At the PBE+D3(BJ) level, CdZnSSe in P3m1 (-1.2% biaxial strain in the (0001) plane) shows a ΔE vs. the undeformed cell of 2.330 meV per atom and a mean biaxial stress (tension positive) of -1.304 GPa.